DFT results

rhombohedral Ba3As2O8 (R-3m), in the Ba3Nb2O8 lattice by DFT-HSE06 → me* 0.39 m_0